GaCo4Fe2As (P4/mmm) by DFT-r2SCAN → ρ 8.77 g/cm³, energy relative to competing phases 47 meV atom⁻¹, cohesive energy per atom 4.44 eV/atom, density of states at the Fermi level 0.16 per eV per atom
Ti9O (P-1) by DFT-PBE → ρ 4.64 g/cm³, cohesive energy per atom 5.62 eV/atom, density of states at the Fermi level 1.02 per eV per atom
VCu2CsSe4 (Pma2) by DFT-r2SCAN → ρ 4.36 g/cm³, energy relative to competing phases 20 meV atom⁻¹, cohesive energy per atom 3.75 eV/atom
MgBeS2O8 (P-4) by DFT-r2SCAN → ρ 2.26 g/cm³, energy relative to competing phases 49 meV atom⁻¹, cohesive energy per atom 4.85 eV/atom
FeCuCl6 (P2/c) by r²SCAN+U → ρ 2.33 g/cm³, energy relative to competing phases 76 meV atom⁻¹
cobalt dioxide (I-42d) by r²SCAN+U+rVV10 → ρ 2.94 g/cm³
LuRb2F5 (Cmcm), spin-unpolarized by DFT-PBE → ρ 4.72 g/cm³, cohesive energy per atom 4.85 eV/atom
AlBeGeN3 (Cc) by DFT-PBE → ρ 4.23 g/cm³, energy relative to competing phases 29 meV atom⁻¹, cohesive energy per atom 5.28 eV/atom
picotpaulite (Fe2TlS3) by DFT-r2SCAN → ρ 5.02 g/cm³; vs expt.: Fe2TlS3 (picotpaulite): density 5.23 g/cm³
Bi2Ag3Te3I3 (P31m) by r²SCAN+D4 → ρ 6.44 g/cm³, energy relative to competing phases 56 meV atom⁻¹
GaIrOsMn (F-43m) by DFT-r2SCAN → ρ 15.47 g/cm³, energy relative to competing phases 59 meV atom⁻¹, cohesive energy per atom 5.62 eV/atom, density of states at the Fermi level 0.49 per eV per atom
Heusler GaNbNi2 by DFT-r2SCAN → ρ 8.90 g/cm³, energy relative to competing phases 40 meV atom⁻¹, cohesive energy per atom 5.00 eV/atom, density of states at the Fermi level 0.52 per eV per atom
chromium(II) fluoride (P21/c) by r²SCAN+U+rVV10 → ρ 3.88 g/cm³; vs expt.: density 3.79 g/cm³ (monoclinic)
Rh5Fe (P-3m1) by DFT-r2SCAN → ρ 11.65 g/cm³, cohesive energy per atom 5.33 eV/atom, density of states at the Fermi level 1.134 per eV per atom
CsGeBr2Cl (Cm) by rev-vdW-DF2 → ρ 3.99 g/cm³, energy relative to competing phases -1 meV atom⁻¹
FeMn3GeSb (Pmm2) by DFT-r2SCAN → ρ 6.99 g/cm³, cohesive energy per atom 3.58 eV/atom, density of states at the Fermi level 0.457 per eV per atom
Co2Te3S15 (R3) by DFT-PBE → ρ 2.87 g/cm³, energy relative to competing phases 55 meV atom⁻¹, cohesive energy per atom 3.22 eV/atom
manganese carbodiimide (Fdd2) by DFT-r2SCAN → ρ 2.79 g/cm³, energy relative to competing phases 82 meV atom⁻¹, cohesive energy per atom 5.33 eV/atom
FeMnLiO3 (C2221) by r²SCAN+U → ρ 3.90 g/cm³, energy relative to competing phases 20 meV atom⁻¹
Al2BeC2 (P63/mmc) by DFT-PBE → ρ 2.82 g/cm³, energy relative to competing phases 128 meV atom⁻¹, cohesive energy per atom 5.27 eV/atom, density of states at the Fermi level 0.04 per eV per atom
Mg(ClO3)2·2H2O (P21/c) by r²SCAN+rVV10 → ρ 2.35 g/cm³, energy relative to competing phases 56 meV atom⁻¹, cohesive energy per atom 3.32 eV/atom
MgLi2I4 (I-42m) by r²SCAN+rVV10 → ρ 3.65 g/cm³, energy relative to competing phases 33 meV atom⁻¹, cohesive energy per atom 2.83 eV/atom
Os2SrAs2 (I4/mmm) by DFT-r2SCAN → ρ 10.15 g/cm³, cohesive energy per atom 5.17 eV/atom, density of states at the Fermi level 0.45 per eV per atom
RuNbAs (Pnma) by DFT-PBE → ρ 9.58 g/cm³, cohesive energy per atom 6.06 eV/atom, density of states at the Fermi level 0.30 per eV per atom
La3CaC (R-3m) by r²SCAN+rVV10 → ρ 4.84 g/cm³, cohesive energy per atom 4.63 eV/atom, density of states at the Fermi level 0.931 per eV per atom
Al5IrOs2Re2 (P4mm) by DFT-r2SCAN → ρ 13.01 g/cm³, energy relative to competing phases 20 meV atom⁻¹, cohesive energy per atom 6.22 eV/atom, density of states at the Fermi level 0.28 per eV per atom
Ta4BeB (P4/nbm) by DFT-r2SCAN → ρ 14.59 g/cm³, cohesive energy per atom 7.37 eV/atom, density of states at the Fermi level 0.43 per eV per atom
RuNiLaSrO4 (I-4m2) by r²SCAN+U → ρ 6.82 g/cm³, energy relative to competing phases 227 meV atom⁻¹, density of states at the Fermi level 0.06 per eV per atom
Bi2GaTe3Cl3 (P31m) by r²SCAN+rVV10 → ρ 5.77 g/cm³, energy relative to competing phases 64 meV atom⁻¹, cohesive energy per atom 2.88 eV/atom
CaI2O8 (P-1) by DFT-r2SCAN → ρ 4.78 g/cm³, energy relative to competing phases 196 meV atom⁻¹, cohesive energy per atom 3.21 eV/atom
PtLa2Si3 (Fmmm) by DFT-r2SCAN → ρ 7.00 g/cm³, energy relative to competing phases -72 meV atom⁻¹, cohesive energy per atom 5.69 eV/atom, density of states at the Fermi level 0.62 per eV per atom
Bi3Mn4Sb (P63/mmc) by DFT-r2SCAN → ρ 8.48 g/cm³, energy relative to competing phases 7 meV atom⁻¹, cohesive energy per atom 2.87 eV/atom, density of states at the Fermi level 0.39 per eV per atom